When an In atom (with a share of the trapped electrons; neighbours O at 2.09, 2.14, 2.21 and 2.22 Å; nearest metal In at 3.16 Å; 4.34 Å from the defect) at interstitial H (charge -1; as a hydroxyl; nearest metals In at 2.5 Å, In at 2.7 Å, In at 2.8 Å, In at 2.9 Å and In at 2.9 Å) in am-In2O3 is calculated with LAK ΔSCF on r2SCAN geometries (remark: not checked against measurements; a learned potential made the glass; it may ionize in a larger cell; metals trap two of the electrons, and in HSE06 such forms are almost never as stable as charge +1; includes a lasting rearrangement of the glass; without the cell's charged background, about 0.2 eV higher per unit of positive charge), the core-level In 3d binding-energy shift (relative to its element's mean in the defect-free film) is -0.38 eV.

When a Zn atom (bonded to 2 O of the surface) of the adsorbed product of the step O-H* + O-Zn(OH)* → (O)2Zn* + H2O (earlier: ZnMe2 binds at O-H and loses Me as CH4, then H2O replaces the grafted group's Me with OH, releasing CH4) on SiO2 (amorphous, 4.1 surface OH per nm²) (adsorbed at a surface density of 0.69 × 10¹⁴ per cm²) is calculated with r2SCAN+rVV10 (remark: one small patch, and a learned potential made the glass; the surface is metastable, as it has a lower form; the product may have lower forms), the shortest bond length Zn-O (to the surface) is 1.80 Å, the longest bond length Zn-O (to the surface) is 1.82 Å and the height above the adsorbate-free surface's top heavy atom is -0.5 Å.

When an Ag atom occupying an Al lattice site in AlN (net charge: +1, number of unpaired electrons: 3) is calculated with HSE06 hybrid DFT (remark: from a small supercell, whose images affect the defect strongly), the distance from Ag to N (the 4 nearest N) is 2.12 Å and the stretching force constant between Ag and N (the 4 nearest N) is 5.1 eV/Å².

We ran r2SCAN meta-GGA on an O atom (bonded to 3 Ga at 1.84 to 1.97 Å) in amorphous oxide of In and Ga in the atomic ratio 1:5 (undefected host, quenched structure no. 8) (remark: such values missed their lab check; a learned potential made the glass) and found that its quadrupole coupling C_Q of ¹⁷O is 7.02 MHz and its field-gradient asymmetry η is 0.02.

When the product complex of the gas-phase ligand exchange Ir(hfac)(CO)2 + SiH3N(CH3)2 → Ir(N(CH3)2)(CO)2 + SiH3OC(CF3)(CHC(CF3)(O)) (singlet; hfac: hexafluoroacetylacetonate) is calculated with ωB97X-D3(BJ), the Si-O distance (bond that the reaction forms) is 1.84 Å and the Si-O Mayer bond order (bond that the reaction forms) is 1.19.

When the band of the bend of CH bonded to two C and Hf (mixed with the C-C stretch of CH bonded to two C and Hf; the highest in wavenumber of 6 such; 4 modes per cell) at the reacting site after the step O-H* + HfCp2Cl2 → O-Hf(C5H5)2Cl* + HCl on hydroxylated (-111) face of monoclinic-phase HfO2 with singly coordinated OH at 2.3 nm⁻² and bridging OH at 2.3 nm⁻² (1.3 nm² supercell) is calculated with r2SCAN+rVV10 (remark: such values missed their lab check in r2SCAN+rVV10; the product may have lower forms), the harmonic wavenumber (intensity-weighted mean) is 1471 cm-1 and the harmonic wavenumber with D in place of H is 1353 cm-1.

When the Ir(CH2CHCH2)3/HCOOH thermal ALD process for Ir on Ir(100) (doses: 10 Pa for 2 s then 100 Pa for 10 s, with 5 s purges) is calculated with a mean-field microkinetic model on r2SCAN+rVV10//rev-vdW-DF2 (worse than guessing on published processes) (remark: this model missed its lab check; the model has no sink for the precursor's carbon, so any that stays limits growth; self-limited growth, with solid C favoured), the net Ir growth per cycle (300 °C) is 0.17 atoms/nm² and the net Ir growth per cycle (400 °C) is 0.35 atoms/nm².

When CH2CHCH(CH2)O* + O* → CH2CCH(CH2)O* + OH* on Rh(100) is calculated with harmonic transition-state theory on optB88-vdW//rev-vdW-DF2 (remark: the same calculation in rev-vdW-DF2 missed its lab check on barriers), the log10 of the forward rate constant in s⁻¹ (200 °C, per site at unit coverages) is 0.2, the log10 of the forward rate constant in s⁻¹ (300 °C, per site at unit coverages) is 2.4, the log10 of the forward rate constant in s⁻¹ (400 °C, per site at unit coverages) is 3.9 and the log10 of the backward rate constant in s⁻¹ (300 °C, per site at unit coverages) is 4.2.